We ran r²SCAN+rVV10 on the neutral niobium vacancy in intermetallic Nb2IrCo3 (space group P63/mmc, no. 194) (36-atom cell) (remark: doubtful: the cells may be in different spin or electronic states, so their differences needn't come from the stated change) and found that its N(E) within ~0.4 eV of EF is 1.110 states/eV per atom and its cell spin magnetic moment is 27 Bohr magnetons.

When D03 triiron aluminide is calculated with EV93, the N(E) within ~0.4 eV of EF is 0.890 states/eV per atom, the spin polarization around the Fermi energy is -40.68 % and the maximum local spin moment is 2.385 Bohr magnetons. In the lab, Fe3Al (Fm-3m) shows an ordered moment of 1.46 μB (for Fe, Fe II site, average).

We ran WC on intermetallic Au3Ag12In (space group P4/mmm, no. 123) and found that its N(E) within ~0.4 eV of EF is 0.280 states/eV per atom.

We ran N12 on silver at the indium position in CsCl-type RhIn (space group Pm-3m, no. 221) (1 in 16) and found that its N(E) within ~0.4 eV of EF is 0.431 states/eV per atom.

When silver at the zinc position in intermetallic CaAu2Zn2Ga2 (space group R-3m, no. 166) (1 in 8) is calculated with MS0, the N(E) within ~0.4 eV of EF is 0.339 states/eV per atom.

We ran HSE06 on the tantalum titanium nitride TaTi7N4 (space group C2/m, no. 12) (far pair) and found that its N(E) within ~0.4 eV of EF is 0.350 states/eV per atom.

When intermetallic Y4PtCu3 (space group Pmm2, no. 25) is calculated with HSE06, the N(E) within ~0.4 eV of EF is 0.599 states/eV per atom.

When ordered FeIrMnAl0.5Ga0.5 (space group P-4m2, no. 115) is calculated with LDA, the N(E) within ~0.4 eV of EF is 1.096 states/eV per atom, the spin polarization around the Fermi energy is 17.06 % and the maximum local spin moment is 2.404 Bohr magnetons.

When the neutral scandium vacancy in ordered ScP0.5As0.5 (space group P63/mmc, no. 194) (32-atom cell) is calculated with r2SCAN, the N(E) within ~0.4 eV of EF is 0.272 states/eV per atom.

We ran MS-PBEl on cadmium at the indium position in zirconium indium germanide Zr4InGe (space group P4/mcc, no. 124) (25% Cd) and found that its N(E) within ~0.4 eV of EF is 0.900 states/eV per atom.

We ran HSE03 on the hafnium zirconium niobium nitride HfZr4NbN6 (space group P3m1, no. 156) and found that its N(E) within ~0.4 eV of EF is 0.295 states/eV per atom.

We ran optB88-vdW on zirconium at the calcium position in calcium rhodium germanide CaRhGe3 (space group I4mm, no. 107) (1 in 5) and found that its N(E) within ~0.4 eV of EF is 0.327 states/eV per atom.

We ran r²SCAN+SOC on zinc at the indium position (8-fold site) in intermetallic La3YIn4 (space group P4/mmm, no. 123) (1 in 16) and found that its N(E) within ~0.4 eV of EF is 0.623 states/eV per atom.

We ran r2SCAN on nickel at the germanium position in L12 Fe3Ge (1 in 8) and found that its N(E) within ~0.4 eV of EF is 0.557 states/eV per atom, its spin polarization around the Fermi energy is -22.74 % and its maximum local spin moment is 2.706 Bohr magnetons.

When Ti substituting for V in V2MoMn (space group Fm-3m) (12.5% Ti) is calculated with LDA, the N(E) within ~0.4 eV of EF is 0.718 states/eV per atom.

When neutral interstitial copper in intermetallic Ag7Cu2 (space group R-3, no. 148) (36-atom cell) is calculated with r²SCAN+D3(BJ)-ATM (remark: doubtful), the N(E) within ~0.4 eV of EF is 0.234 states/eV per atom.